Simulation summary

Compound  Space group  Case  Method  DOS within ~0.2 eV of E_F [states/eV per atom]
Ga3 Mg3 Ni2 Pd1  P6̄, hexagonal  +2% uniaxial strain along [11-20]  LDA  0.442
Se6 Ta1 Ti1 Zr1  P3m1, trigonal  -3% biaxial strain in the (0001) plane  SCAN  0.358